First-principles data

rev-vdW-DF2//r2SCAN+rVV10 run on bare Ti(0001), reaction MoO2Cl2 → MoO2Cl* + Cl* (dissociative adsorption), 1.19 nm² cell (remark: r2SCAN+rVV10 missed its lab check on barriers; a higher saddle may lie on the way; a lower path may exist; its electronic state is in doubt; other bonds change too; r2SCAN+rVV10's magnetism here may be an artefact; the saddle covers only a later part of the step) finished: activation barrier (from the start of the path) = 0.07 eV, transition-state energy (relative to the separated reactants) = -9.25 eV, reverse barrier = 0.23 eV
ωB97X-D3(BJ) run on reactant complex for gas-phase oxidative addition of NH3 to IrCl(CO)2 to give IrH(NH2)Cl(CO)2, singlet state finished: entropy at 298 K and 1 bar relative to the separated reactants = -154.8 J/(mol K), total Hirshfeld charge on the first reactant's atoms = -0.30 e
r2SCAN-D4//ωB97X-D3(BJ) run on dipolar dissociation (DD) channel e⁻ + SnCl4(OH2) → Cl⁻ + [SnCl3(OH2)]⁺ + e⁻ (gas phase) (remark: not checked against measurements) finished: thermochemical threshold energy at 0 K = 7.29 eV
ωB97X-D3(BJ) run on gaseous TaClBr3, name: tribromochlorotantalum finished: Ta-Cl distance = 2.271 Å, Ta-Br distance (center to ligand) = 2.415 Å, smallest Br-Ta-Br angle = 105 degrees, largest Br-Ta-Br angle = 118 degrees, smallest Br-Ta-Cl angle = 105 degrees, largest Br-Ta-Cl angle = 120 degrees
RPBE on rescaled rev-vdW-DF2 geometries run on one iridium atom incorporated on the nickel sublattice of NiSi at 4.0 Å below the Ni/Si-terminated (111) face, axis convention b < a < c (remark: the same calculation in rev-vdW-DF2 missed its lab check on pure metals) finished: substitution energy (Ir taken from solid Ir, Ni returned to ferromagnetic solid Ni) = -0.40 eV
HSE06 on r2SCAN geometries run on amorphous InGaZnO4 of low density (4.75 g/cm³), O atom (bonded to 2 In and 1 Zn at 1.89 to 2.10 Å), defect-free, quenched sample 5 (remark: such values missed their lab check; a learned potential made the glass) finished: quadrupole coupling C_Q of ¹⁷O = 5.25 MHz
PBEsol on rescaled r2SCAN geometries (VASP) run on germanium (Ge) [Fd-3m, no. 227], Pt interstitial at the (111) intrinsic stacking fault, charge state 0 (remark: not checked against measurements) finished: segregation energy (on the lowest site in the fault, negative if bound) = -0.315 eV
r²SCAN run on hafnium silicate (HfSiO4) [I4_1/amd, no. 141], P(i) diffusion, path: the lowest for long-range travel along one line, charge -1 (remark: not checked against measurements) finished: lowest principal value of the saddle's elastic dipole less the ground state's orientation average (positive if it expands the crystal) = -12.2 eV, middle principal value of the saddle's elastic dipole less the ground state's orientation average (positive if it expands the crystal) = -2.8 eV, highest principal value of the saddle's elastic dipole less the ground state's orientation average (positive if it expands the crystal) = 9.8 eV
HSE run on O-vacancy defect near the interface of an amorphous Al2O3 film on amorphous In3GaZn2O8, interface 1, depth 5.2 Å into a-Al2O3, first shell of 4 Al, Fermi energy at the a-In3GaZn2O8 VBM, molecular O2 as reference (remark: one site in one model; a nearby site is lower; a lower state of another sort isn't counted; a lower structure may be missing; not checked against measurements) finished: formation energy (charge +2) = -0.43 eV
r²SCAN run on self-trapped holes (a peroxide at charge +2) in amorphous In-Ga oxide (In:Ga = 1:5), on atoms within a few Å of an O site at the top of the valence band, originally bonded to Ga at 1.84 Å, Ga at 1.89 Å, Ga at 1.95 Å, Fermi level at the conduction band minimum, against the perfect film (remark: a learned potential made the glass; not checked against measurements, and a related check on crystals missed; a single hole may be bound too weakly; one site in one model) finished: formation energy (charge +1) = 1.97 eV
ωB97M-V//ωB97X-D3(BJ) run on gas-phase dissociative ionization e⁻ + ZnEt(NHMe) → ZnEt⁺ + NHMe + 2 e⁻ (remark: not checked against measurements) finished: thermochemical threshold energy at 0 K = 10.16 eV
rev-vdW-DF2 run on O adsorbed on Al/Rh-terminated RhAl(110), weakest-bound of 4 O_ads per cell (5.3 nm⁻²), lowest-energy site, the rest coadsorbed finished: vibrational frequency of O in the fixed host (lowest of three modes) = 177 cm⁻¹, vibrational frequency of O in the fixed host (middle of three modes) = 472 cm⁻¹, vibrational frequency of O in the fixed host (highest of three modes) = 561 cm⁻¹
r²SCAN run on palladium silicide (Pd2Si) [P-62m, no. 189], freestanding [0001]-oriented nanowire, 0.79 nm in diameter,, 12 atoms/cell, cell formula Pd8Si4 finished: density of states at the Fermi level = 0.380 states/(eV atom)
B3LYP-D4/C-PCM run on the aqueous cleavage of the Si-N bond of Si(NH2)3-NHSi(NH2)3 (a cluster model of silicon nitride) by F⁻, 3 further explicit waters, etchant at 1 mol/L, associative path (remark: this method missed its lab check; ωB97M-V's Si-N barriers are far below those from measured etch rates) finished: Gibbs energy rise at 25 °C (between the two points that set ωB97M-V's barrier) = 87.8 kJ/mol
PBEsol ΔSCF on r2SCAN+rVV10 geometries run on clean α-Al2O3(0001), Si atom (in C4H12NSi; bonded to 2 C and N, and to O of the surface) of reacted SiMe2(NMe2)2 (split into C4H12NSi (on Al and O) and C2H6N (on Al)), coverage = 0.73/nm2 (remark: its lab check passed, but had no case like this; other products may be lower) finished: core-level Si 2p3/2 binding energy (from the vacuum level of the adsorbate-free surface, calibrated to one measured line) = 106.59 eV
harmonic transition-state theory on RPBE//rev-vdW-DF2 run on elementary step HCl(ads) + O(ads) → OH(ads) + Cl(ads) on Ru(0001) (remark: a lower minimum lies just before the saddle) finished: log10 of the forward rate constant in s⁻¹ (200 °C, per site at unit coverages) = 12.3, log10 of the forward rate constant in s⁻¹ (300 °C, per site at unit coverages) = 12.2, log10 of the forward rate constant in s⁻¹ (400 °C, per site at unit coverages) = 12.1
HSE run on beta-Si3N4 [P63/m], interstitial N, charge -2, spin 1/2, about C1 symmetry, nucleus: N with 3 Si at 1.69 to 1.74 Å, 4.23 Å from the atom with the most spin (remark: this charge is never the stable one) finished: isotropic ¹⁴N hyperfine coupling a = 2.91 MHz, axial ¹⁴N hyperfine coupling b (A∥ = a + 2b) = 1.04 MHz, quadrupole coupling eQVzz/h of ¹⁴N = -2.29 MHz, field-gradient asymmetry η = 0.43, net spin on the atom (in its Voronoi cell) = 0.018 electrons, net s spin on the atom (in its PAW sphere) = 0.001 electrons
transition-state theory on ωB97M(2)//PBE0-D3(BJ) run on gas-phase reaction Ge(OEt)2 → Ge(OH)(OEt) + C2H4 (remark: not checked against measurements) finished: log10 of the high-pressure rate constant in s⁻¹ (200 °C) = -16.0, log10 of the high-pressure rate constant in s⁻¹ (300 °C) = -10.9, log10 of the high-pressure rate constant in s⁻¹ (400 °C) = -7.2
HSE06 on r2SCAN geometries run on amorphous In-Ga-Zn oxide (In:Ga:Zn = 2:3:1), In atom (bonded to 5 O and 1 H; to 6 O without the defect; 1.93 Å from the defect) at an O vacancy holding one H (charge -1; as H on metal; the missing O was bonded to 1 In and 2 Ga; nearest metals Ga at 2.0 Å, In at 2.1 Å, Ga at 2.2 Å, Ga at 2.6 Å and Ga at 3.4 Å) (remark: such values missed their lab check, which had only other elements; a learned potential made the glass; it may ionize in a larger cell; metals trap two of the electrons, and in HSE06 such forms are almost never as stable as charge +1) finished: quadrupole coupling C_Q of ¹¹⁵In = 183 MHz
PBEsol (partly with r2SCAN force constants) + T-matrix and Boltzmann transport run on zinc-blende AlP [F-43m], Ti on Al's site, charge +1, no free-carrier scattering, 1e20 defects/cm³ (remark: the same calculation in r2SCAN missed its lab check on dopants that give free carriers; the defect's scattering is probably a little low) finished: lattice thermal conductivity at 300 K (with only the defect's force-constant change) = 52.8 W/(m K)
HSE06 ΔSCF on r2SCAN geometries run on amorphous In-Zn oxide (In:Zn = 1:3), Zn atom (neighbours O at 1.93, 1.98 and 2.00 Å; H at 1.69 Å; nearest metal Zn at 2.83 Å; 1.69 Å from the defect) at an O vacancy holding one H (charge +1; as H on metal; the missing O was bonded to 1 In and 3 Zn; nearest metals Zn at 1.9 Å, Zn at 2.0 Å, In at 2.3 Å, Zn at 2.4 Å and Zn at 3.1 Å) (remark: not checked against measurements; a learned potential made the glass; without the cell's charged background, about 0.2 eV higher per unit of positive charge) finished: core-level Zn 2p binding-energy shift (relative to its element's mean in the defect-free film) = 0.59 eV
r2SCAN+rVV10 run on wurtzite Al0.75Sc0.25N doped with 12.5% Y on the cation sites, 0 GPa, Al30Sc12Y6N48 quasirandom supercell, single configuration finished: volume per cation site = 24.02 Å³, c/a ratio = 1.514, mean internal parameter u = 0.3992
harmonic transition-state theory on optB88-vdW//rev-vdW-DF2 run on reaction (Cp)* → cyclo[CCHCHCHCH]* + H* on Ru/Si-terminated CsCl-type RuSi(110) (remark: the same calculation in rev-vdW-DF2 missed its lab check on barriers; the barrier may be too low, as DFT didn't follow the whole path) finished: log10 of the forward rate constant in s⁻¹ (200 °C) = 3.1, log10 of the forward rate constant in s⁻¹ (300 °C) = 5.0, log10 of the forward rate constant in s⁻¹ (400 °C) = 6.4, log10 of the backward rate constant in s⁻¹ (300 °C, per site at unit coverages) = 5.8
r²SCAN run on alpha-quartz SiO2 [P3221], Hf on Si's site next to interstitial O, charge 0 (remark: such values missed their lab check) finished: initial-state Si 2p binding-energy shift from the perfect crystal (one atom 4.0 Å from the defect's centre) = -0.22 eV, initial-state O 1s binding-energy shift from the perfect crystal (one atom 4.1 Å from the defect's centre) = -0.01 eV